DFT results

We ran r2SCAN+rVV10 on rhombohedral BrHfS (space group R3m) and found that its shear modulus G is 22 GPa and its modulus of elasticity in tension is 57 GPa. We ran r2SCAN+rVV10 on Pb6CdTe7 (space group R-3) and found that its shear modulus G is 23 GPa and its modulus of elasticity in tension is 59 GPa. When cubic Au$_2$ScSn (space group Fm-3m) is calculated with r2SCAN, the V/N is 20 Å³ per atom. When orthorhombic Ag$_2$BeO$_4$Si (space group C222$_1$) is calculated with HSE06, the min[E$_{CB2}$(k) − E$_{CB1}$(k)] for k near the CBM (HSE06) is 3.31 eV.